First-principles data

Within LDA (VWN), NbSeS (space group R3m) (m/n superlattice, m = 1, n = 1) is found to have a DOS near E$_{F}$ (about ±0.4 eV) of 0.554 states/eV per atom.

Within MGGAC, Sr$_{2}$Fe$_{2}$BiAsN (space group Cm) (m/n superlattice, m = 1, n = 1) (remark: not the ground state; doubtful: the cells may be in different spin or electronic states, so their differences needn't come from the stated change) is found to have a DOS near E$_{F}$ (about ±0.4 eV) of 0.673 states/eV per atom.

TiPdAu (space group Cmmm) (1 + 1 superlattice) was studied in optPBE-vdW, where its DOS near E$_{F}$ (about ±0.4 eV) equals 0.605 states/eV per atom.

Within DFT-PBEsol, Hf$_{3}$Nb$_{3}$Sn$_{2}$ (space group R$\bar{3}$) (m/n superlattice, m = 2, n = 2) is found to have a DOS near E$_{F}$ (about ±0.4 eV) of 1.052 states/eV per atom.

Within DFT-PBEsol, Yb$_{2}$PdPtSb$_{2}$ (space group Pmn2$_{1}$) (m/n superlattice, m = 2, n = 2) is found to have a DOS near E$_{F}$ (about ±0.4 eV) of 5.443 states/eV per atom, a Voigt–Reuss–Hill shear modulus of 36.91 GPa, a Young's modulus E in the Hill approximation of 97.58 GPa, a Poisson's ratio (Voigt–Reuss–Hill average) of 0.322, a polycrystalline longitudinal sound velocity of 3.625 km/s and a polycrystalline shear wave velocity of 1.858 km/s.

Within BLYP, AgBi (space group Pmma) is found to have a DOS near E$_{F}$ (about ±0.4 eV) of 0.463 states/eV per atom.

PrFeGe$_{2}$ (space group Cmcm) was studied in DFT-PBEsol, where its DOS near E$_{F}$ (about ±0.4 eV) equals 1.894 states/eV per atom, its DOS spin polarization near E$_{F}$ equals 70.20 % and its largest on-site spin moment equals 1.908 Bohr magnetons.

Within DFT-PBEsol, ZrPdPtSi2 (space group I-4m2) is found to have a DOS near E$_{F}$ (about ±0.4 eV) of 0.537 states/eV per atom.

NiPtAuZn (space group P4/mmm) (m/n superlattice, m = 1, n = 1) was studied in DFT-r2SCAN, where its DOS near E$_{F}$ (about ±0.4 eV) equals 0.679 states/eV per atom, its DOS spin polarization near E$_{F}$ equals -49.38 % and its largest on-site spin moment equals 0.584 Bohr magnetons.

Within SOGGA, L12 TiIr$_{3}$ (space group Pm$\bar{3}$m) is found to have a DOS near E$_{F}$ (about ±0.4 eV) of 0.686 states/eV per atom.

TaNbCr$_{3}$Co (space group P2/m) (m/n superlattice, m = 1, n = 1) was studied in AM05, where its DOS near E$_{F}$ (about ±0.4 eV) equals 1.331 states/eV per atom, its DOS spin polarization near E$_{F}$ equals -0.34 % and its largest on-site spin moment equals 0.169 Bohr magnetons.

Fe$_{3}$Ru (space group P6$_{3}$/mmc) was studied in DFT-PBEsol, where its DOS near E$_{F}$ (about ±0.4 eV) equals 1.150 states/eV per atom.

CsRbCd$_{2}$SbBi (space group Pmm2) (m/n superlattice, m = 1, n = 1) was studied in DFT-r2SCAN (remark: doubtful: the k-mesh, or the interpolation on it, may be too coarse), where its DOS near E$_{F}$ (about ±0.4 eV) equals 0.117 states/eV per atom.

Ta$_{5}$VPd$_{2}$ (space group P$\bar{4}$m2) was studied in DFT-PBEsol, where its DOS near E$_{F}$ (about ±0.4 eV) equals 1.075 states/eV per atom, its DOS spin polarization near E$_{F}$ equals 2.14 % and its largest on-site spin moment equals 0.206 Bohr magnetons.

Within DFT-r2SCAN, NbMoS$_{4}$ (space group R$\bar{3}$m) (m/n superlattice, m = 1, n = 1) is found to have a DOS near E$_{F}$ (about ±0.4 eV) of 0.460 states/eV per atom.

ZrPtSi$_{2}$ (space group Cmcm) was studied in r²SCAN+SOC, where its DOS near E$_{F}$ (about ±0.4 eV) equals 0.231 states/eV per atom.